Calculations on a neutral vacancy on the Rb sublattice (V_Rb) in NbNaRb2OF5 in I4mm (30-atom cell, from the pure elements) with r²SCAN+D3(BJ) yield a defect formation enthalpy ΔH_f of 1.44 eV.
Calculations on Br at the O position (Br_O) (site 1 of 2) in NiB2O4 (nickel(II) metaborate) in C2/c (12.5% Br) with optB88-vdW (remark: not the ground state) yield a net spin magnetization integrated over the cell of 3 Bohr magnetons and a maximum site-projected spin moment of 1.302 Bohr magnetons.
With TPSS, we obtain for SnPbSSe in P21/m (remark: doubtful) a m_e* of 0.15 m_e.
With PBEsol, we obtain for Ni substituting for Ru in RuCoCuAl in F-43m (1 in 8) a unit-cell parameter a of 5.766 angstrom, a ⟨d_NN⟩ (dopant site, 8-fold coordination) of 2.432 angstrom and a relative change in volume per atom of -0.942 %.
Calculations on a (100)-oriented Ag3AsSe4 surface in Pmn21 (8.0 Å film) with r2SCAN yield an E_vac − E_CBM of 3.79 eV.
With EAM (force field), we obtain for PdCo4Fe5 in P4/m a lowest zone-centre optic mode frequency (negative when imaginary) of 102.1 cm⁻¹.
With HSE12, we obtain for a two-dimensional (2D) nanosheet of RhPoBr in C2/m (3 layers) a calculated E_gap of 1.83 eV.
With HISS, we obtain for neutral Pt on the Rh site (Pt_Rh) (next to 3 Ga, 1 Pt and 8 Rh) in GaPtRh6 in C2/m (32-atom cell) a density of states N(E) averaged over approximately E_F ± 0.4 eV of 0.692 states/eV per atom.
With HSE06, we obtain for the (110) surface of Hf5Pd3 in P4/mmm (6.9 Å film) a WF of 3.79 eV.
With vdW-DF3-opt2, we obtain for Sb substituting for Bi in Ti4MoBi in C2/m (1 in 6) a density of states N(E) averaged over approximately E_F ± 0.4 eV of 0.906 states/eV per atom.
Calculations on a (100)-oriented Ag2CaGe2 surface in I4/mmm (6.4 Å film) with r2SCAN yield an E_surf of 1.00 J m-2.
With r²SCAN+D3(BJ), we obtain for Zn5PdSc2 in P21/m a density of states N(E) averaged over approximately E_F ± 0.4 eV of 0.423 states/eV per atom.
Calculations on a (0001)-oriented hexagonal YH3O3 surface (5.2 Å film) with vdW-DF3-opt1 yield an IP of 5.72 eV.
Calculations on a sheet of USb2O6 in C2/m (1 layer) with TASK yield a calculated E_gap of 2.71 eV.
With r2SCAN, we obtain for a sheet of PdN2O6 an IP of 7.28 eV.
Calculations on the (100) surface of GeO2 in Pnma (9.7 Å film) with HSE06 yield an E_vac − E_CBM of 3.57 eV.
Calculations on a slab cut parallel to the (11-20) plane of Pd2ZrLaSb2 (about 9 Å thick (on the ordered crystal's own axes), with Gd for the outermost La) with HSE06 yield a net spin moment of 0.75 μ_B/atom.
Calculations on P at the O position (P_O) (site 4 of 4) in W2CuCaO8 in P-1 (1 in 32) with r²SCANh yield a calculated E_gap (HOMO-LUMO) of 1.435 eV, a net spin magnetization integrated over the cell of 3 Bohr magnetons and a maximum site-projected spin moment of 0.744 Bohr magnetons.
With rev-vdW-DF2, we obtain for Cl at the Te position (Cl_Te) in RuZr6Te2 in P31m (1 in 6) a density of states N(E) averaged over approximately E_F ± 0.4 eV of 0.851 states/eV per atom.
Calculations on a neutral vacancy on the Ge sublattice (V_Ge) (next to 2 Ge, 2 Ir and 4 Ni) in NiIrGe2 in Pmc21 (32-atom cell) with r²SCAN+SOC yield a density of states N(E) averaged over approximately E_F ± 0.4 eV of 0.413 states/eV per atom.
Calculations on a (11-20)-oriented ordered LiBa0.5Sr0.5Sb surface in P-3m1 (9.7 Å film) with HSE06 yield an E_surf of 0.60 J m-2.
With MACE-MPA-0 (machine-learned potential), we obtain for HfZrRuSi2 in C2/m a bulk elastic modulus of 161 GPa.
With HISS, we obtain for a sheet of VSn3SSe7 in Pm (2 layers) (remark: doubtful: this k-mesh is coarse for a metal) an IP of 6.45 eV.
With PBEsol, we obtain for the (100) surface of UCuC2 in P4/nmm (3.5 Å film) a net spin moment of 0.36 μ_B/atom.
Calculations on a sheet of PbFI in P4/nmm (2 layers) with HSEsol yield an E_vac − E_CBM of 4.22 eV.
With PBEsol, we obtain for a (11-20)-oriented CuRh3 surface in R-3m (6.7 Å film) an E_surf of 2.65 J m-2.
Calculations on ordered In0.5Ga0.5P0.5Sb0.5 in Cm with r2SCAN yield a unit-cell parameter a of 14.07 angstrom, a unit-cell edge length b of 4.250 angstrom and a c of 12.06 angstrom.
Calculations on a neutral Ga vacancy in Sr5Ga2Sn in Fmmm (32-atom cell, from the pure elements) with r²SCAN+SOC (remark: doubtful: it includes the strain energy of another functional's geometry) yield a defect formation enthalpy ΔH_f of 1.41 eV.
Calculations on Nb4Ta5Zr in P4/mmm with r2SCAN yield a unit-cell parameter a of 3.328 angstrom, a c of 16.75 angstrom, a crystallographic density D_x of 12.24 g cm⁻³, an average distance from each atom to its closest neighbor of 2.856 angstrom and a minimum interatomic distance of 2.802 angstrom.
With HISS, we obtain for a (110)-oriented ordered Hf0.5Zr0.5Ga surface in I41md (8.1 Å film) a calculated E_gap of 0.00 eV.
Calculations on the (010) surface of Cu2V2O7 (copper divanadate) in Fdd2 (5.1 Å film) with HISS (remark: not the ground state) yield an E_vac − E_CBM of 5.28 eV.
With PBEsol, we obtain for a (0001)-oriented hcp elemental barium surface in P63/mmc (14.2 Å film) an E_surf of 0.36 J m-2.